DFT results

transition-state theory on r²SCAN+rVV10 gives the reaction O-[C4H12NSi]* + Hf(NMe2)4 → O-Hf(NMe2)3* + [C4H12NSi]NMe2 (Hf(NMe2)4 = tetrakis(dimethylamido)hafnium) at a full inhibitor layer of bis(dimethylamino)dimethylsilane (bound by SiMe2(NMe2)2 + H* → SiC4H12N* + C2H7N; 1.8 per nm²) on amorphous Al2O3 with 7.2 OH per nm² (1.11 nm² cell, gas at 10 Pa) (remark: not checked against measurements; from a constrained structure, not a true saddle; one patch of a glass that a learned potential made; the slab has a lower form; with estimated vibrations) a log10 of the prefactor of the reaction from the adsorbed state in s⁻¹ (250 °C) of 8.2 and a log10 of the rate constant of the reaction from the adsorbed state in s⁻¹ (250 °C) of -11.0.